Computed values

Formula, System, Method, Result
exit-channel complex of the protolysis HfH3(CH3O)(g) + H2(g) → HfH4(g) + CH3OH(g), singlet, ωB97X-D3(BJ), Hf-O distance (bond that the reaction breaks) 2.30 Å; Hf-O Mayer bond order (bond that the reaction breaks) 0.29; H-H distance (bond that the reaction breaks) 2.39 Å; H-H Mayer bond order (bond that the reaction breaks) 0.00; Hf-H distance (bond that the reaction forms) 1.88 Å; Hf-H Mayer bond order (bond that the reaction forms) 0.94
the reactant complex of the gas-phase ligand exchange Hf(CH3O)(CH3)3 + Al(CH3)3 → Hf(CH3)4 + Al(CH3O)(CH3)2, singlet, ωB97X-D3(BJ), Hf-O distance (bond that the reaction breaks) 1.91 Å; Hf-O Mayer bond order (bond that the reaction breaks) 1.15; Al-C distance (bond that the reaction breaks) 2.05 Å; Al-C Mayer bond order (bond that the reaction breaks) 0.74; Hf-C distance (bond that the reaction forms) 2.58 Å; Hf-C Mayer bond order (bond that the reaction forms) 0.37
gas-phase reaction HfI4 + HCOOH → Hf(HCOO)I3 + HI, -, ωB97X-D3(BJ), Hf-O distance (new bond in the first product) 2.16 Å; Hf-O Mayer bond order (new bond in the first product) 1.14; Hirshfeld charge on the Hf in the first product 0.52 e; H-I distance (new bond in the second product) 1.61 Å; H-I Mayer bond order (new bond in the second product) 0.99
second TS of F⁻-induced Hf–O bond scission in aqueous Hf(OH)3-OHf(OH)3 (a molecular model of HfO2), "4 further explicit waters, etchant at 1 mol/L, a path on which the metal first binds the new group; at this point: Hf-O breaks", B3LYP-D4/C-PCM, Hf-O distance (bond to the leaving group) 2.944 Å; magnitude of the imaginary frequency 59 cm-1